InAs, doped with 10^19.5 cm⁻³ Zn, grown at 750 °C with anion share 0.6 and 10^−1 bar of hydrogen, annealed at 400 °C by VASP (PBEsol) -> log10 of the hole concentration in cm⁻³ 19.50, log10 of the compensating charge density in cm⁻³ 15.48, base-10 logarithm of the equilibrium solubility in cm⁻³ 20.81, supersaturation in energy terms -0.493 eV
Ba4Sb3SiZn2 (#8), (100) surface plane by PET-MAD (on structures that it relaxed, not DFT) -> MLIP activation barrier E_a for NH3 dissociation from the gas phase at MLIP-optimized geometries 0.45 eV, dissociation barrier of adsorbed NH3 (MLIP, on MLIP-relaxed structures) 1.00 eV
NbSbSi (#129) by DFT-r2SCAN -> E_f -0.5 eV atom⁻¹
CsKZrO3 (C2/m) by r²SCAN+U, scaled to measurement -> r2SCAN+U ²E → ⁴A₂ transition energy of Mn⁴⁺ 2.01 eV
CsF7PbTe (#31) by DFT-r2SCAN -> clamped-ion permittivity ε_∞ computed with the r2SCAN functional 2.53
hexagonal perovskite barium nickelate, neutral O vacancy by r²SCAN+U -> total magnetic moment difference (cell with one vacancy minus perfect cell) 0.00 μB
Ac2AlRu2 (#64), (131) surface plane by DFT-r2SCAN -> vacuum work function 2.9 eV
AlOs2Ta (#225) by DFT-r2SCAN -> E_f -0.7 eV atom⁻¹